[r2SCAN] ThPdAl in P-62m: electric field gradient (EFG) V_zz at thorium nuclei = -24.9 ×10²¹ V/m², asymmetry parameter of the electric field gradient at Th = 0.79, magnitude of the Th quadrupole coupling constant = 1870 MHz, highest Th NQR frequency = 512 MHz, electric field gradient (EFG) V_zz at aluminum nuclei = 0.79 ×10²¹ V/m², asymmetry parameter of the electric field gradient at Al = 0.80
[r2SCAN+rVV10] La4HfAs5 in I4: DOS(E_F) (with SOC) = 0.23 per eV per atom
[r2SCAN+rVV10] KYCuSe3 in P21/m: electronic DOS at the Fermi energy = 0.57 per eV per atom
[r2SCAN] Y2Pt6Sn in C2/m (remark: metallic, and in good metals electrons carry most of the heat): bulk-to-shear modulus ratio = 3.35, speed of sound (longitudinal) = 3.98 km s⁻¹, shear wave velocity = 1.84 km s⁻¹, mean sound velocity v_m = 2.07 km s⁻¹, Debye temperature = 232 K, amorphous limit of the lattice thermal conductivity = 0.60 W m-1 K-1
[r2SCAN+rVV10] Fr3PtH5 in P4/mbm: energy separation between the two highest valence bands = 1.07 eV
[r2SCAN+rVV10] K3PbS3 in C2/m: electric field gradient (EFG) V_zz at lead nuclei = 0.45 ×10²¹ V/m², asymmetry parameter of the electric field gradient at Pb = 0.50
[r2SCAN] MnPd2Cu in Fm-3m: interband imaginary permittivity ε″ at 0.5 eV = 18, interband imaginary permittivity ε″ at 0.75 eV = 43, interband imaginary permittivity ε″ at 1 eV = 36, interband imaginary permittivity ε″ at 1.25 eV = 30, interband imaginary permittivity ε″ at 1.5 eV = 26, interband imaginary permittivity ε″ at 2 eV = 16
[r2SCAN] ZrBe5 in P6/mmm: unscreened intraband plasma energy = 3.59 eV, smallest principal value of unscreened ħω_p = 3.54 eV, first (lowest) plasmon energy = 18.24 eV, solar-weighted absorptance of an optically thick sample = 47 %, luminous transmittance of a 10 nm thick film = 25 %, width of the energy range where the principal components of Re ε differ in sign = 0.00 eV
[r2SCAN] Y2MgS3 in I4/mmm: unscreened intraband plasma energy = 4.01 eV, smallest principal value of unscreened ħω_p = 0.84 eV, first (lowest) plasmon energy = 2.78 eV, above-plasmon transparency window width = 1.12 eV, solar-weighted absorptance of an optically thick sample = 49 %, luminous transmittance of a 10 nm thick film = 58 %
[r2SCAN+SOC] Fe3GaN in R-3m: magneto-crystalline anisotropy energy density K_MCA = 1.07 MJ/m³, magnetic anisotropy energy (MAE) = 0.12 meV per magnetic atom
[r2SCAN] Sc2MgSn in P4/mmm: elastic modulus c11 = 118 GPa, elastic modulus c12 = 30.1 GPa, elastic modulus c13 = 49.4 GPa, elastic modulus c33 = 103 GPa, elastic modulus c44 = 62.6 GPa, elastic modulus c66 = 38.5 GPa
[r2SCAN+rVV10] Mg3Si2O5(OH)4 in P31m: Bader volume averaged over Mg sites = 4.5 Å^3, Bader volume averaged over H sites = 2.7 Å^3, Bader volume averaged over Si sites = 2.8 Å^3, Bader volume averaged over O sites = 16.0 Å^3
[r2SCAN+rVV10] Zn3Sb2(NH3)12S8·2NH3 in P-1: N 2p electron count per atom (filled states) = 4.4, centre of gravity of the occupied N 2p states with respect to the top of the valence band = -5.49 eV, H 1s electron count per atom (filled states) = 0.5, centre of gravity of the occupied H 1s states with respect to the top of the valence band = -6.85 eV, S 3p electron count per atom (filled states) = 4.8, centre of gravity of the occupied S 3p states with respect to the top of the valence band = -1.16 eV
[r2SCAN] SrRu2Zn2B in P4/mmm: volume per atom = 16.7 Å³/atom
[r2SCAN] Zr6MnGe2 in P-62m: interband imaginary permittivity ε″ at 3 eV = 14, interband imaginary permittivity ε″ at 5 eV = 9.8
[r2SCAN] PdAu5Ga4 in C2/m: width of the energy range where the principal components of Re ε differ in sign = 0.00 eV, average imaginary part of the interband relative permittivity (800–2500 nm) = 50